DFT results

BiMn7O12 [Cm] by r2SCAN+U -> density 6.20 g/cm³, energy above competing phases 30 meV/atom, states at Fermi level 0.13 per eV per atom